We ran GGA-PBE on a free-standing 2D crystal of O2 Pt1 (parallel bilayer, O-on-O stacking) and found that its IP is 6.9 eV.
When a free-standing 2D crystal of O2 Sn1 (bilayer, parallel stacking, O above subsurface O) is calculated with HSEsol, the electron affinity (EA) is 5.8 eV.
When a free-standing 2D crystal of Bi1 S1 Sb1 Te2 (two monolayers in the same orientation, tellurium above antimony) is calculated with HSE, the calculated minimum direct band gap is 0.919 eV.
We ran r2SCAN+rVV10 on LiInAu2B4C4 (P-3m1) (1 + 1 superlattice) and found that its ΔH_f is 0.2 eV/atom.
We ran PW91 on Al2 Ba1 La1 Si2 (P6/mmm) (superlattice with a 2 + 2 repeat) (remark: doubtful: it includes the strain energy of another functional's geometry) and found that its ΔH_f is -0.4 eV/atom.
We ran DFT-LDA on Pb2 S1 Se3 Sn2 (Pm) (superlattice with a 2 + 2 repeat) and found that its hole conductivity effective mass (directional harmonic mean) is 0.188 m₀.
We ran PET-OMat-S (machine-learned potential) on Bi1 Lu1 P1 Sc1 (P2/m) (superlattice with a 1 + 1 repeat) and found that its mean atomic volume is 24 Å³ per atom.
We ran rev-vdW-DF2 on a free-standing 2D crystal of S1 Sn1 Te1 (remark: doubtful) and found that its electron work function is 5.7 eV.